formula	system	functional	remark	result
(CH3)3CNH on Mo(321)	-	RPBE//rev-vdW-DF2	the same calculation in rev-vdW-DF2 missed its lab check	formation energy E_f with respect to gaseous CH4, NH3 and H2 2.21 eV
fluorine incorporated in place of oxygen in an amorphous In-Zn-O network (In-to-Zn ratio of 1 to 1)	where the host O had bonds of 1.93 Å to Zn and 2.11, 2.13 and 2.62 Å to In, Fermi level at the bottom of the conduction band, with respect to 1/2 F2 and 1/2 O2	HISS	a learned potential made the glass; not checked against measurements; one site in one model	formation energy of the defect in the +1 charge state -0.83 eV; formation energy of the defect in the -1 charge state 1.60 eV
Ru(CH2CHCHCH)(PhEt) adsorbed on Ru(0001)	PhEt: ethylbenzene	optB88-vdW//rev-vdW-DF2	the same calculation in rev-vdW-DF2 missed its lab check	energy of formation from Ru(s), CH4(g) and H2(g) 9.47 eV
H interstitial near the amorphous HfO2/amorphous In3GaZn2O8 interface	5.6 Å into the amorphous HfO2 from interface 2, bonded to 1 Hf + 1 O at charge +1, bonded to 2 Hf at charge -1, Fermi level at the VBM of amorphous In3GaZn2O8, against H2 molecules	HSE	one site in one model; not checked against measurements	formation energy, charge state +1 -2.96 eV; formation energy, charge state -1 3.86 eV
atomic Ir adsorbed on Ir(111) precovered with 3.9 C per nm²	1.03 nm² cell	r2SCAN+rVV10//rev-vdW-DF2	the same calculation in rev-vdW-DF2 missed its lab check on clean surfaces; the search may have missed a lower arrangement of the layer	formation energy relative to the Ir bulk phase 1.82 eV; change in adsorption energy relative to the clean surface (positive = weaker binding) -0.12 eV
near-interfacial V_O in an amorphous SiO2/InGaZnO4 bilayer, both layers amorphous	4.2 Å from interface 1 in a-InGaZnO4, coordinated by 1 Ga and 2 In, EF at the a-InGaZnO4 VBM, chemical potential referenced to O2 molecules	r²SCAN	one site in one model; not checked against measurements	formation energy, charge state +1 2.27 eV
C2 on the N/Ti-terminated (100) surface of TiN	-	r2SCAN+rVV10//rev-vdW-DF2	the same calculation in rev-vdW-DF2 missed its lab check	reaction energy of formation from gaseous CH4 and gaseous H2 5.55 eV
oxygen interstitial (O_i) in amorphous In-Zn oxide with In:Zn = 5:1	at a site where it rests at charge 0 as a peroxide ion, with O bonded to In at 2.19 Å, In at 2.26 Å, In at 2.37 Å, and O bonded to In at 2.18 Å, Zn at 2.20 Å, In at 2.23 Å, Fermi level at the conduction band minimum, against ½O2	HISS	a learned potential made the glass; not checked against measurements, and a related check on crystals missed; a single hole may be bound too weakly; one site in one model; a lower form of another sort isn't counted	formation energy of the defect in the -1 charge state -0.09 eV
CH adsorbed on Rh(111) precovered with 11.9 O per nm²	1.01 nm² cell	RPBE//rev-vdW-DF2	the same calculation in rev-vdW-DF2 missed its lab check on clean surfaces	reaction energy of formation from gaseous CH4 and gaseous H2 1.85 eV; change in adsorption energy relative to the clean surface (positive = weaker binding) 0.83 eV
interstitial O2 in a-Ga2O3	site: beside a void, form at q = 0: triplet O2, metal bonds: none on either O, EC − EF = 0 eV, reference: O2(g)	DD-PBE0	a learned potential made the glass; not checked against measurements, and a related check on crystals missed; without dispersion; one site in one model	formation energy of the defect in the 0 charge state 1.07 eV; formation energy of the defect in the -1 charge state 0.20 eV; formation energy of the defect in the -2 charge state -2.18 eV
interstitial O in amorphous In-Ga-Zn oxide (In:Ga:Zn = 1:3:2)	at a site where it rests at charge 0 as a peroxide ion, with O bonded to Ga at 1.96 Å, Zn at 2.13 Å, and O bonded to Ga at 1.94 Å, Ga at 2.19 Å, Fermi level at the conduction band minimum, against ½O2	DD-PBE0	a learned potential made the glass; not checked against measurements, and a related check on crystals missed; one site in one model	formation energy of the defect in the 0 charge state 0.59 eV; formation energy of the defect in the -2 charge state -2.48 eV
F on O's site in amorphous In-Ga-Zn oxide (In:Ga:Zn = 2:2:1)	at an O site originally bonded to Ga at 1.88 Å, Ga at 1.93 Å, In at 2.13 Å, Fermi level at the conduction band minimum, against ½F2 and ½O2	HSE	a learned potential made the glass; not checked against measurements; one site in one model	formation energy of the defect in the +1 charge state -0.49 eV; formation energy of the defect in the -1 charge state 0.75 eV
oxygen interstitial (O_i) in amorphous In-Ga oxide with In:Ga = 3:1	site with a peroxide configuration at q = 0, O–Ga and O–In bonds of 1.96 and 2.20 Å on one O and 1.88 and 2.56 Å on the other, respectively, EF at the CBM, referenced to ½O2	HISS	a learned potential made the glass; not checked against measurements, and a related check on crystals missed; a single hole may be bound too weakly; one site in one model	formation energy of the defect in the -1 charge state 0.14 eV
one added water molecule (whole or as two hydroxyls) in amorphous In-Ga oxide (In:Ga = 1:1)	mean over sites beside voids, Fermi level at the conduction band minimum, against water vapour	HISS	a learned potential made the glass; not checked against measurements, and a related check on crystals missed; without dispersion	formation energy (charge 0, as two hydroxyls) -0.85 eV; formation energy (charge 0, as a whole molecule) -0.45 eV
oxygen interstitial (O_i) in a-In-Ga-Zn-O with In:Ga:Zn = 10:1:1	at a site where it rests at charge 0 as a peroxide ion, with O bonded to In at 2.23 Å, In at 2.25 Å, and O bonded to Zn at 1.97 Å, In at 2.26 Å, In at 2.41 Å, Fermi level at the conduction band minimum, against ½O2	r²SCAN	a learned potential made the glass; not checked against measurements, and a related check on crystals missed; one site in one model	formation energy of the defect in the 0 charge state 0.75 eV; formation energy of the defect in the -2 charge state 0.18 eV
water molecule taken up intact or as two OH groups by a loosely packed amorphous InGaZnO4 network of density 4.75 g/cm³	mean over sites beside voids, Fermi level at the conduction band minimum, against water vapour	r²SCAN	a learned potential made the glass; not checked against measurements, and a related check on crystals missed; without dispersion	formation energy (charge 0, as two hydroxyls) -1.62 eV; formation energy (charge 0, as a whole molecule) -1.17 eV
fluorine substituting for oxygen in amorphous indium gallium zinc oxide (In:Ga:Zn = 2:3:1)	in place of an O atom that was bonded to Ga at 1.84 and 1.87 Å and In at 2.07 Å, Fermi level at the bottom of the conduction band, with 1/2 F2 and 1/2 O2 as references	HSE	a learned potential made the glass; not checked against measurements; one site in one model	formation energy of the defect in the +1 charge state -0.35 eV
interstitial O in amorphous In-Ga oxide (In:Ga = 1:5)	at a site where it rests at charge 0 as a peroxide ion, with O bonded to Ga at 1.91 Å, Ga at 2.07 Å, and O bonded to Ga at 1.98 Å, Ga at 2.29 Å, Fermi level at the conduction band minimum, against ½O2	DD-PBE0	a learned potential made the glass; not checked against measurements, and a related check on crystals missed; one site in one model	formation energy of the defect in the 0 charge state 1.23 eV; formation energy of the defect in the -2 charge state -2.02 eV
CH2CCHCHCHCHCHCH on the Al-terminated (001) surface of θ-phase CuAl2	-	RPBE//rev-vdW-DF2	the same calculation in rev-vdW-DF2 missed its lab check	reaction energy of formation from gaseous CH4 and gaseous H2 10.20 eV
CH2C(C)CH adsorbed on Si-terminated tetragonal MoSi2(112)	-	r2SCAN+rVV10//rev-vdW-DF2	the same calculation in rev-vdW-DF2 missed its lab check; the surface itself rearranges	reaction energy of formation from gaseous CH4 and gaseous H2 4.62 eV
+2 charged peroxide defect (self-trapped holes) in amorphous indium gallium zinc oxide (In:Ga:Zn = 1:1:4)	on atoms within a few Å of an O site at the top of the valence band, originally bonded to Zn at 1.90 Å, Zn at 2.00 Å, Zn at 2.04 Å, Zn at 2.05 Å, Fermi level at the conduction band minimum, against the perfect film	HSE06 (relaxed in HSE06)	a learned potential made the glass; not checked against measurements, and a related check on crystals missed; one site in one model; includes a lasting rearrangement of the glass	formation energy of the defect in the +2 charge state 3.27 eV
surface-bound BO on silicon-terminated C54-TiSi2(111)	-	r2SCAN+rVV10//rev-vdW-DF2	the same calculation in rev-vdW-DF2 missed its lab check	formation energy E_f with respect to gaseous BH3, H2O and H2 -1.34 eV
WF adspecies on the Si termination of tetragonal WSi2(112)	-	RPBE//rev-vdW-DF2	the same calculation in rev-vdW-DF2 missed its lab check	energy of formation from W(s), HF(g) and H2(g) -0.83 eV
CH2CC on Mo/N-terminated β-Mo2N(001)	-	RPBE//rev-vdW-DF2	the same calculation in rev-vdW-DF2 missed its lab check; the program warned about an electronic state	reaction energy of formation from gaseous CH4 and gaseous H2 3.56 eV